| Crystal | Case | Theory | Remark | TS energy vs. isolated neutral passivated site + NH3(g) [eV] |
|---|---|---|---|---|
| an As dangling bond (backed by one Al, one Ga and one In) near the interface of Al2O3 on As-terminated In0.5Ga0.5As(001) | 1.0 Å into the In0.5Ga0.5As from interface 2, the lower As-terminated (001) face of In0.5Ga0.5As against Al2O3, total charge 0, reaction: As-H + NH3 → As-NH2 + H2 | HISS | one path at one site in one model; an end point may not be fully relaxed; more than one step, with one saddle converged; not checked against measurements | 2.56 |